We ran spin-polarised G0W0 from HSE06 (with PBE+U's spin-orbit coupling added) on AgMnF3 [Cmcm] (start: HSE06) and found that its band gap by G0W0 from HSE06 with spin-orbit coupling is 4.55 eV and its splitting of the conduction edge between the spins by G0W0 from HSE06 with spin-orbit coupling is 0.00 eV.